Relaxed structures from a DFT study of interstitial H near the interface of amorphous HfO2 on monolayer MoS2

They can include metastable forms and reference structures, such as a clean host or a free molecule. Learned potentials proposed many of the starting structures, and made any amorphous part.

A periodic cell (H9Hf46Mo16O96S32, net moment 1 μB), relaxed in r2SCAN+rVV10:
199
Lattice="12.6898 0 0 0 10.9897 0 0 0 19.6023" pbc="T T T"
S 1.361 1.471 1.535
S 4.51 1.48 1.537
S 7.679 1.472 1.504
S 10.885 1.479 1.542
S 6.099 4.207 1.524
S 9.299 4.192 1.523
S 12.472 4.196 1.522
S 10.879 6.938 1.476
S 1.365 6.963 1.501
S 4.504 6.985 1.543
S 7.686 6.96 1.491
S 2.955 9.734 1.516
S 6.099 9.737 1.539
S 9.291 9.739 1.5
S 12.487 9.725 1.476
S 2.936 4.21 1.556
Mo 9.279 6.043 3.041
Mo 1.364 8.795 3.049
Mo 7.686 8.792 3.043
Mo 10.9 8.784 3.01
Mo 12.465 0.534 3.073
Mo 2.934 0.56 3.095
Mo 6.103 0.564 3.086
Mo 9.267 0.565 3.06
Mo 1.355 3.294 3.104
Mo 4.524 3.303 3.098
Mo 7.695 3.302 3.063
Mo 10.877 3.309 3.094
Mo 2.939 6.049 3.086
Mo 12.466 6.043 3.051
Mo 6.108 6.051 3.063
Mo 4.526 8.81 3.087
S 9.302 9.677 4.547
S 1.33 1.449 4.635
S 7.691 1.48 4.63
S 10.847 1.451 4.635
S 6.125 4.231 4.626
S 9.276 4.232 4.624
S 12.459 4.239 4.638
S 1.353 6.969 4.618
S 4.537 6.969 4.63
S 7.704 6.971 4.598
S 10.861 6.966 4.571
S 2.931 9.706 4.635
S 6.128 9.712 4.637
S 12.468 9.675 4.582
S 4.523 1.472 4.653
S 2.951 4.225 4.661
H 8.98 10.113 6.648
H 11.377 7.427 6.824
H 8.976 3.387 7.127
O 2.469 2.022 7.241
O 11.89 10.661 7.285
O 12.033 2.572 7.362
H 6.266 5.417 7.377
O 12.176 7.503 7.365
O 9.127 10.76 7.35
Hf 10.698 1.184 7.502
O 6.663 6.287 7.547
O 1.569 4.744 7.62
O 3.617 6.607 7.631
O 5.303 3.854 7.777
O 4.283 9.772 7.834
O 8.918 2.813 7.913
O 1.886 9.757 7.988
Hf 3.572 4.712 8.248
Hf 3.076 0.498 8.32
O 5.142 1.07 8.264
Hf 1.016 2.834 8.34
O 11.02 4.975 8.367
Hf 12.641 9.278 8.407
O 7.534 8.954 8.477
Hf 6.564 2.574 8.636
Hf 0.097 5.816 8.562
Hf 3.237 8.197 8.649
Hf 5.955 10.194 8.842
O 1.287 7.49 9.101
O 7.473 0.655 9.244
Hf 7.173 7.02 9.245
O 1.016 1.096 9.309
O 10.424 0.712 9.418
O 9.087 6.404 9.405
O 10.685 8.824 9.405
Hf 9.079 10.043 9.383
O 2.978 3.178 9.579
O 7.447 4.386 9.552
Hf 9.583 4.374 9.589
O 5.269 8.057 9.589
O 0.609 4.241 9.93
O 3.658 5.552 10.146
O 3.137 0.158 10.332
O 0.42 9.681 10.373
O 5.93 2.521 10.511
O 12.176 6.526 10.453
O 11.109 3.171 10.567
O 3.041 8.275 10.801
O 8.419 8.513 10.841
O 5.76 10.555 10.782
Hf 10.185 7.331 10.908
O 8.539 2.637 11.007
O 6.488 6.204 11.093
Hf 1.141 0.497 11.193
Hf 0.865 7.918 11.197
Hf 10.287 1.545 11.297
Hf 4.607 6.932 11.307
O 8.851 10.905 11.306
Hf 7.085 1.045 11.408
Hf 2.895 3.99 11.414
O 10.231 5.318 11.371
Hf 6.823 4.144 11.54
Hf 12.173 4.656 11.606
Hf 4.007 10.146 11.849
O 1.478 5.442 11.989
O 1.763 2.287 12.099
O 11.609 8.25 12.114
O 12.019 0.748 12.198
O 4.851 4.26 12.258
O 5.232 8.576 12.5
O 2.04 10.217 12.508
Hf 8.213 9.276 12.746
O 6.818 2.411 13.033
O 8.177 4.656 13.032
O 9.246 7.37 12.986
O 4.478 0.564 13.088
O 1.483 7.87 13.086
O 3.742 6.535 13.154
O 7.101 10.863 13.172
O 9.773 1.67 13.287
O 12.278 3.574 13.363
O 9.904 9.82 13.527
O 2.761 4.024 13.679
O 12.182 6.171 13.713
Hf 1.79 6.054 13.99
Hf 11.001 7.959 14.016
Hf 11.149 0.35 14.13
Hf 1.317 2.582 14.138
O 6.019 5.948 14.188
Hf 8.493 2.982 14.271
Hf 5.016 7.737 14.349
Hf 5.867 0.865 14.443
Hf 4.626 4.469 14.428
Hf 8.054 6.26 14.399
O 7.187 8.301 14.415
Hf 1.58 9.458 14.402
O 12.235 9.587 14.521
O 1.706 0.531 14.685
O 3.512 9.033 14.883
O 4.777 2.505 15.114
Hf 11.532 4.681 15.122
O 10.016 6.148 15.162
O 12.432 1.759 15.339
O 0.916 4.554 15.317
O 7.506 1.751 15.539
O 10.15 3.212 15.451
O 7.808 4.51 15.506
O 3.424 5.837 15.481
O 1.255 7.518 15.474
H 12.686 6.845 15.736
O 5.68 10.265 15.663
O 10.188 0.502 15.823
O 9.988 8.679 15.896
O 2.252 2.601 16.106
O 12.052 6.465 16.436
O 5.242 7.766 16.381
O 7.881 6.915 16.49
O 5.292 4.507 16.579
Hf 7.079 8.859 16.597
Hf 1.288 0.736 16.731
O 1.668 9.684 16.69
Hf 3.929 9.537 16.863
Hf 11.214 2.066 17.045
Hf 4.242 2.474 17.086
O 11.806 4.068 17.125
Hf 10.178 7.091 17.129
O 8.088 10.483 17.147
O 3.354 0.542 17.281
Hf 1.218 3.998 17.291
Hf 7.224 5.039 17.339
O 12.091 0.105 17.41
Hf 0.966 7.821 17.434
Hf 10.275 10.176 17.381
Hf 7.739 1.512 17.512
Hf 3.839 5.982 17.456
O 5.797 1.574 17.897
O 1.666 5.938 17.853
O 3.092 7.941 17.857
O 11.686 8.401 17.942
O 0.534 2.225 18
O 3.251 4.005 18.028
O 7.871 3.398 18.107
O 5.671 9.397 18.144
O 9.752 1.217 18.192
O 9.18 5.638 18.224
O 9.021 8.486 18.263
O 5.698 6.038 18.51
H 9.54 4.904 18.739
H 5.878 10.193 18.653
H 5.851 6.701 19.195
H 8.903 8.331 19.208

A periodic cell (H9Hf46Mo16O96S32, net moment 1 μB), relaxed in r2SCAN+rVV10:
199
Lattice="12.6898 0 0 0 10.9897 0 0 0 19.6023" pbc="T T T"
S 1.347 1.483 1.534
S 4.497 1.492 1.535
S 7.666 1.484 1.503
S 10.872 1.491 1.542
S 6.086 4.219 1.524
S 9.285 4.204 1.523
S 12.457 4.207 1.521
S 10.864 6.949 1.476
S 1.349 6.976 1.498
S 4.492 6.998 1.542
S 7.672 6.97 1.49
S 2.942 9.746 1.514
S 6.086 9.749 1.537
S 12.474 9.738 1.476
S 9.279 9.751 1.498
S 2.922 4.221 1.552
Mo 9.265 6.054 3.041
Mo 12.451 6.055 3.05
Mo 1.351 8.807 3.047
Mo 7.673 8.804 3.041
Mo 10.887 8.795 3.009
Mo 12.452 0.546 3.074
Mo 2.92 0.572 3.093
Mo 6.09 0.575 3.084
Mo 9.254 0.576 3.06
Mo 1.341 3.306 3.102
Mo 4.511 3.315 3.095
Mo 7.682 3.314 3.063
Mo 10.863 3.32 3.094
Mo 2.925 6.06 3.081
Mo 6.094 6.063 3.063
Mo 4.514 8.822 3.085
S 9.289 9.688 4.546
S 1.318 1.462 4.634
S 7.677 1.491 4.629
S 10.833 1.462 4.636
S 6.111 4.242 4.625
S 9.262 4.243 4.625
S 12.446 4.252 4.637
S 1.34 6.981 4.615
S 4.521 6.981 4.628
S 7.69 6.983 4.597
S 10.848 6.977 4.57
S 2.918 9.718 4.633
S 6.115 9.724 4.635
S 12.455 9.686 4.581
S 4.51 1.483 4.651
S 2.937 4.238 4.657
H 8.987 10.115 6.653
H 11.376 7.437 6.816
H 8.98 3.392 7.132
O 2.482 2.041 7.234
O 11.886 10.671 7.277
O 12.028 2.581 7.351
H 6.278 5.42 7.386
O 12.175 7.514 7.358
O 9.13 10.762 7.357
Hf 10.694 1.191 7.508
O 1.579 4.759 7.62
O 6.682 6.288 7.554
O 3.625 6.61 7.656
O 5.313 3.859 7.79
O 4.289 9.789 7.83
O 8.922 2.815 7.916
O 1.888 9.779 7.982
Hf 3.088 0.52 8.318
O 5.156 1.079 8.267
Hf 1.013 2.847 8.322
Hf 3.581 4.712 8.262
O 11.015 4.992 8.36
Hf 12.641 9.289 8.396
O 7.548 8.955 8.483
Hf 6.579 2.579 8.643
Hf 0.099 5.826 8.563
Hf 3.232 8.22 8.638
Hf 5.967 10.197 8.839
O 1.282 7.511 9.095
O 7.484 0.655 9.252
O 1.014 1.113 9.299
Hf 7.19 7.021 9.252
O 10.433 0.713 9.425
O 9.099 6.41 9.423
O 10.696 8.824 9.414
Hf 9.09 10.042 9.391
O 2.976 3.17 9.584
O 7.463 4.388 9.561
Hf 9.596 4.382 9.594
O 5.284 8.072 9.58
O 0.575 4.24 9.893
O 3.702 5.521 10.169
O 3.14 0.179 10.33
O 0.412 9.705 10.364
O 5.942 2.521 10.518
O 12.2 6.529 10.471
O 11.111 3.167 10.577
O 3.046 8.29 10.775
O 5.765 10.557 10.781
Hf 10.203 7.334 10.928
O 8.429 8.514 10.851
O 8.546 2.633 11.018
O 6.492 6.205 11.101
Hf 1.142 0.516 11.18
Hf 0.862 7.953 11.195
Hf 10.293 1.541 11.309
Hf 4.618 6.96 11.284
O 8.862 10.904 11.317
Hf 7.095 1.044 11.417
Hf 2.968 3.949 11.432
O 10.252 5.32 11.377
Hf 6.847 4.139 11.553
Hf 12.192 4.644 11.601
Hf 4.016 10.165 11.845
O 1.517 5.371 11.97
O 1.779 2.281 12.107
O 11.618 8.255 12.136
O 12.029 0.749 12.211
O 4.891 4.199 12.295
O 5.21 8.584 12.512
O 2.034 10.21 12.484
Hf 8.223 9.27 12.756
O 6.847 2.4 13.046
O 8.194 4.653 13.046
O 9.252 7.367 12.993
O 4.485 0.571 13.092
O 3.767 6.502 13.117
O 1.522 7.847 13.069
O 7.103 10.851 13.175
O 9.79 1.666 13.302
O 12.305 3.594 13.378
O 9.913 9.809 13.544
O 2.793 3.996 13.696
O 12.223 6.19 13.707
Hf 1.841 5.998 13.927
Hf 11.152 0.337 14.142
Hf 1.315 2.576 14.144
Hf 10.997 7.946 14.057
O 6.027 5.939 14.195
Hf 8.518 2.986 14.29
Hf 8.055 6.262 14.409
Hf 5.011 7.716 14.353
O 7.179 8.296 14.414
Hf 1.588 9.47 14.368
Hf 5.881 0.855 14.454
Hf 4.659 4.444 14.45
O 12.25 9.56 14.542
O 1.708 0.519 14.676
O 3.489 9 14.89
O 4.779 2.479 15.136
Hf 11.567 4.759 15.151
O 10.014 6.168 15.159
O 12.434 1.737 15.342
O 0.949 4.576 15.327
O 10.188 3.254 15.446
O 1.3 7.477 15.449
O 7.812 4.509 15.52
O 3.453 5.855 15.454
H 0.369 7.069 15.466
O 7.508 1.763 15.554
O 5.664 10.253 15.659
O 10.172 0.521 15.821
O 9.973 8.706 15.918
O 2.24 2.579 16.111
O 12.033 6.612 16.41
O 5.23 7.761 16.387
O 7.864 6.918 16.487
O 5.286 4.499 16.58
Hf 7.066 8.861 16.609
Hf 1.257 0.71 16.73
O 1.611 9.645 16.675
Hf 3.895 9.509 16.87
Hf 11.205 2.091 17.032
Hf 4.218 2.45 17.094
O 11.821 4.109 17.133
Hf 10.189 7.108 17.146
O 8.06 10.505 17.156
O 3.32 0.513 17.29
Hf 1.217 3.99 17.298
Hf 7.211 5.052 17.346
O 12.06 0.106 17.411
Hf 3.818 5.99 17.446
Hf 10.235 10.2 17.395
Hf 7.719 1.53 17.53
Hf 0.856 7.791 17.466
O 3.052 7.921 17.846
O 5.773 1.558 17.909
O 1.622 5.933 17.865
O 0.51 2.218 17.992
O 3.241 4.008 18.018
O 11.643 8.427 18.039
O 7.832 3.412 18.135
O 5.642 9.4 18.145
O 9.737 1.253 18.184
O 9.174 5.641 18.218
O 8.972 8.5 18.261
O 5.668 6.042 18.508
H 5.84 10.214 18.63
H 9.533 4.906 18.731
H 5.811 6.708 19.193
H 8.847 8.355 19.207

A periodic cell (H9Hf46Mo16O96S32, charge -1), relaxed in r2SCAN+rVV10:
199
Lattice="12.6898 0 0 0 10.9897 0 0 0 19.6023" pbc="T T T"
S 7.638 1.433 1.347
S 10.897 6.854 1.442
S 1.382 1.408 1.506
S 4.529 1.426 1.52
S 6.119 4.15 1.505
S 9.316 4.118 1.503
S 12.472 4.115 1.505
S 2.945 4.151 1.537
S 1.381 6.89 1.487
S 4.527 6.935 1.523
S 7.716 6.917 1.467
S 12.532 9.644 1.463
S 2.987 9.672 1.498
S 6.141 9.691 1.524
S 9.355 9.718 1.511
S 10.871 1.363 1.567
Mo 9.088 0.615 3.05
Mo 7.699 3.174 3.041
Mo 6.139 6.008 3.041
Mo 9.293 5.988 3.024
Mo 12.471 5.966 3.038
Mo 1.403 8.722 3.038
Mo 7.735 8.743 3.026
Mo 10.979 8.673 3.001
Mo 12.535 0.438 3.06
Mo 2.947 0.501 3.076
Mo 6.171 0.558 3.064
Mo 1.364 3.228 3.089
Mo 10.89 3.225 3.083
Mo 4.536 3.252 3.077
Mo 2.962 5.989 3.068
Mo 4.553 8.762 3.069
S 9.355 9.668 4.505
S 10.836 1.343 4.614
S 1.355 1.39 4.63
S 4.545 1.42 4.628
S 2.967 4.167 4.646
S 6.148 4.174 4.597
S 9.283 4.156 4.61
S 12.463 4.16 4.627
S 1.374 6.893 4.606
S 4.567 6.917 4.61
S 7.731 6.927 4.584
S 10.876 6.88 4.579
S 2.967 9.646 4.624
S 12.515 9.599 4.578
S 6.168 9.67 4.618
S 7.639 1.468 4.748
H 9.013 10.084 6.6
H 11.47 7.385 6.768
H 8.988 3.352 7.1
O 2.483 1.974 7.232
H 6.304 5.398 7.341
O 11.955 10.637 7.298
O 9.181 10.697 7.332
Hf 10.738 1.146 7.434
O 12.067 2.544 7.378
O 12.231 7.464 7.365
O 6.675 6.272 7.542
O 1.593 4.706 7.619
O 3.639 6.589 7.584
O 5.337 3.831 7.749
O 4.317 9.728 7.841
O 8.945 2.81 7.91
O 1.928 9.707 8.004
Hf 3.608 4.698 8.199
Hf 3.106 0.452 8.31
O 5.165 1.042 8.255
Hf 1.057 2.794 8.335
O 11.084 4.928 8.39
Hf 12.683 9.243 8.415
O 7.556 8.93 8.469
Hf 6.594 2.55 8.604
Hf 0.14 5.794 8.552
Hf 3.285 8.144 8.666
Hf 5.987 10.175 8.832
O 1.333 7.445 9.116
O 7.503 0.635 9.219
Hf 7.198 7.001 9.234
O 1.062 1.063 9.313
O 10.44 0.704 9.377
O 9.119 6.374 9.382
O 10.719 8.803 9.398
Hf 9.114 10.024 9.353
O 3.041 3.157 9.539
O 7.463 4.373 9.537
Hf 9.601 4.342 9.575
O 5.29 8.007 9.598
O 0.734 4.209 9.996
O 3.642 5.571 10.086
O 3.177 0.116 10.32
O 12.185 6.496 10.428
O 0.465 9.636 10.382
O 5.963 2.502 10.489
O 11.159 3.158 10.552
O 3.076 8.231 10.835
O 8.449 8.494 10.823
O 5.805 10.533 10.775
Hf 10.205 7.31 10.892
O 8.579 2.626 10.973
O 6.539 6.194 11.087
Hf 1.175 0.458 11.194
Hf 0.9 7.854 11.206
Hf 10.32 1.525 11.258
Hf 2.808 4.008 11.331
Hf 4.635 6.847 11.334
O 8.88 10.89 11.281
Hf 7.119 1.035 11.388
O 10.242 5.294 11.369
Hf 6.829 4.133 11.517
Hf 12.179 4.65 11.601
Hf 4.044 10.096 11.828
O 1.474 5.531 11.973
O 1.775 2.274 12.077
O 11.632 8.213 12.1
O 12.043 0.728 12.173
O 4.838 4.36 12.181
O 5.293 8.54 12.47
O 2.091 10.214 12.517
Hf 8.231 9.266 12.725
O 6.826 2.409 13.006
O 8.182 4.644 13.017
O 9.265 7.36 12.972
O 4.516 0.508 13.081
O 1.49 7.885 13.104
O 3.758 6.558 13.2
O 7.144 10.87 13.166
O 9.793 1.667 13.254
O 12.303 3.581 13.348
O 9.926 9.81 13.501
O 2.754 4.045 13.619
O 12.198 6.174 13.727
Hf 1.794 6.066 14.001
Hf 11.016 7.958 14.007
Hf 11.166 0.35 14.107
Hf 1.337 2.585 14.12
O 6.034 5.96 14.177
Hf 8.506 2.967 14.261
Hf 5.064 7.771 14.345
Hf 5.888 0.859 14.433
Hf 4.619 4.498 14.389
Hf 8.076 6.25 14.384
O 7.225 8.3 14.411
Hf 1.601 9.464 14.407
O 12.253 9.59 14.5
O 1.728 0.536 14.672
O 3.532 9.028 14.883
O 4.787 2.52 15.053
Hf 11.544 4.679 15.123
O 10.034 6.149 15.156
O 12.449 1.762 15.313
O 0.926 4.552 15.308
O 10.169 3.206 15.426
O 7.523 1.747 15.538
O 7.831 4.506 15.488
O 3.402 5.79 15.494
O 1.261 7.523 15.487
O 5.704 10.239 15.64
O 10.213 0.494 15.798
H 12.677 6.842 15.757
O 10.01 8.673 15.88
O 2.272 2.613 16.079
O 5.264 7.752 16.374
O 5.308 4.506 16.546
O 12.063 6.448 16.459
O 7.907 6.907 16.48
Hf 7.11 8.85 16.605
Hf 1.314 0.742 16.717
O 1.689 9.689 16.689
Hf 3.955 9.541 16.86
Hf 11.234 2.059 17.027
Hf 4.259 2.501 17.039
O 11.821 4.056 17.113
Hf 10.188 7.094 17.133
O 8.112 10.486 17.112
O 3.378 0.548 17.241
Hf 1.237 4.004 17.28
Hf 7.246 5.032 17.323
O 12.115 0.108 17.386
Hf 0.985 7.826 17.445
Hf 10.296 10.178 17.365
Hf 7.743 1.501 17.535
Hf 3.858 5.982 17.452
O 5.793 1.592 17.846
O 3.111 7.942 17.845
O 1.682 5.941 17.854
O 11.696 8.414 17.926
O 0.563 2.226 17.978
O 3.268 4.008 18.012
O 7.9 3.392 18.074
O 5.695 9.376 18.133
O 9.776 1.209 18.164
O 9.196 5.628 18.208
O 9.025 8.496 18.247
O 5.721 6.011 18.493
H 9.543 4.93 18.782
H 5.903 10.084 18.759
H 5.871 6.611 19.236
H 8.941 8.442 19.211

A periodic cell (H9Hf46Mo16O96S32, charge +1), relaxed in r2SCAN+rVV10:
199
Lattice="12.6898 0 0 0 10.9897 0 0 0 19.6023" pbc="T T T"
S 1.403 1.416 1.545
S 7.717 1.417 1.512
S 10.924 1.425 1.54
S 9.335 4.142 1.524
S 12.516 4.146 1.531
S 6.133 4.156 1.534
S 1.409 6.903 1.524
S 7.72 6.905 1.503
S 10.921 6.888 1.484
S 2.996 9.672 1.535
S 9.331 9.684 1.506
S 12.527 9.666 1.489
S 4.548 1.422 1.552
S 2.977 4.158 1.575
S 4.541 6.927 1.567
S 6.136 9.674 1.554
Mo 9.319 5.993 3.049
Mo 10.932 8.732 3.025
Mo 2.974 0.501 3.113
Mo 6.146 0.507 3.101
Mo 9.313 0.509 3.067
Mo 12.501 0.485 3.084
Mo 1.392 3.239 3.12
Mo 4.566 3.246 3.117
Mo 7.735 3.248 3.072
Mo 10.919 3.254 3.097
Mo 2.978 5.994 3.115
Mo 6.15 5.997 3.084
Mo 12.504 5.99 3.069
Mo 1.403 8.737 3.069
Mo 7.735 8.738 3.059
Mo 4.566 8.751 3.111
S 7.736 1.425 4.641
S 10.886 1.402 4.638
S 6.169 4.172 4.646
S 9.318 4.179 4.632
S 1.386 6.914 4.647
S 7.748 6.916 4.619
S 10.897 6.912 4.588
S 9.343 9.629 4.567
S 12.501 9.624 4.601
S 1.365 1.392 4.655
S 4.564 1.413 4.674
S 2.987 4.164 4.685
S 12.492 4.182 4.654
S 4.579 6.912 4.661
S 2.968 9.648 4.66
S 6.172 9.656 4.658
H 8.999 10.078 6.683
H 11.28 7.422 6.961
H 8.986 3.393 7.146
O 2.47 2.013 7.229
O 12.043 2.561 7.345
O 11.89 10.645 7.269
H 6.281 5.413 7.399
O 12.146 7.501 7.381
O 9.131 10.755 7.357
Hf 10.709 1.172 7.514
O 6.691 6.285 7.537
O 1.573 4.738 7.611
O 3.626 6.599 7.613
O 5.317 3.852 7.776
O 4.301 9.769 7.827
O 8.919 2.808 7.922
O 1.9 9.758 7.978
Hf 3.58 4.705 8.247
Hf 3.095 0.496 8.317
O 5.164 1.067 8.255
Hf 1.022 2.829 8.344
O 11.019 4.98 8.358
Hf 12.658 9.276 8.411
O 7.554 8.939 8.502
Hf 6.58 2.573 8.645
Hf 0.104 5.809 8.57
Hf 3.253 8.188 8.641
Hf 5.974 10.186 8.844
O 1.296 7.489 9.078
O 7.491 0.649 9.252
O 1.008 1.088 9.305
Hf 7.177 6.995 9.259
O 10.449 0.701 9.42
O 9.105 6.428 9.431
O 10.703 8.83 9.427
Hf 9.089 10.034 9.406
O 2.977 3.166 9.567
O 7.448 4.419 9.555
Hf 9.59 4.397 9.601
O 5.275 8.044 9.585
O 0.616 4.246 9.931
O 3.664 5.542 10.136
O 3.143 0.159 10.321
O 0.425 9.673 10.375
O 5.94 2.523 10.514
O 12.183 6.537 10.457
O 11.122 3.189 10.555
O 3.046 8.265 10.789
O 5.778 10.557 10.778
Hf 10.216 7.343 10.938
O 8.451 8.526 10.88
O 8.546 2.645 10.98
O 6.486 6.209 11.113
Hf 1.146 0.49 11.188
Hf 0.882 7.909 11.19
Hf 10.299 1.567 11.262
Hf 4.595 6.919 11.317
O 8.875 10.919 11.319
Hf 7.097 1.047 11.417
Hf 2.89 3.981 11.41
O 10.243 5.326 11.386
Hf 6.819 4.15 11.544
Hf 12.186 4.662 11.634
Hf 4.029 10.15 11.834
O 1.494 5.444 11.979
O 1.764 2.273 12.088
O 12.01 0.738 12.197
O 11.648 8.241 12.189
O 4.847 4.272 12.254
O 5.231 8.572 12.483
O 2.06 10.209 12.494
Hf 8.282 9.298 12.775
O 6.832 2.42 13.036
O 8.169 4.668 13.037
O 9.282 7.372 13.015
O 4.513 0.561 13.072
O 1.487 7.866 13.068
O 3.744 6.544 13.183
O 7.137 10.866 13.185
O 9.749 1.715 13.258
O 12.295 3.551 13.362
O 9.995 9.815 13.54
O 2.764 3.998 13.668
O 12.182 6.116 13.671
Hf 1.781 6.039 14.011
Hf 11.063 0.468 14.104
Hf 1.317 2.563 14.129
Hf 11.013 7.848 14.078
O 6.011 5.931 14.211
Hf 8.481 3.018 14.295
Hf 5.055 7.739 14.332
Hf 4.621 4.44 14.435
Hf 8.04 6.264 14.404
O 7.199 8.297 14.401
Hf 1.689 9.417 14.384
Hf 5.881 0.848 14.453
O 1.719 0.5 14.675
O 12.247 9.594 14.751
O 3.578 9.08 14.856
O 4.777 2.478 15.124
O 9.991 6.131 15.139
Hf 11.56 4.727 15.173
O 12.422 1.719 15.305
O 0.927 4.514 15.331
O 10.171 3.216 15.448
O 1.365 7.508 15.399
O 7.8 4.512 15.525
O 3.409 5.749 15.505
O 7.502 1.765 15.55
H 12.189 9.79 15.719
O 5.713 10.266 15.683
O 10.126 0.5 15.814
O 9.941 8.678 15.893
O 2.257 2.554 16.112
O 11.99 6.504 16.416
O 5.247 7.772 16.366
O 7.851 6.899 16.486
O 5.289 4.459 16.62
Hf 7.076 8.853 16.606
Hf 1.319 0.681 16.712
O 1.657 9.632 16.654
Hf 3.909 9.464 16.885
Hf 11.218 2.032 17.012
Hf 4.245 2.435 17.097
Hf 10.183 7.073 17.129
O 11.819 4.029 17.153
O 8.063 10.493 17.19
O 3.359 0.491 17.302
Hf 1.209 3.927 17.3
Hf 0.84 7.666 17.278
O 12.075 10.987 17.261
Hf 7.204 5.042 17.353
Hf 10.201 10.156 17.405
Hf 7.742 1.525 17.517
Hf 3.799 5.92 17.467
O 3.064 7.855 17.811
O 5.807 1.552 17.927
O 1.615 5.859 17.863
O 11.615 8.419 17.943
O 0.503 2.128 17.986
O 7.866 3.403 18.138
O 3.235 3.94 18.064
O 9.778 1.196 18.207
O 9.173 5.629 18.238
O 5.655 9.378 18.168
O 8.949 8.468 18.264
O 5.672 6.058 18.518
H 5.857 10.222 18.599
H 9.544 4.848 18.668
H 5.819 6.843 19.06
H 8.808 8.288 19.2
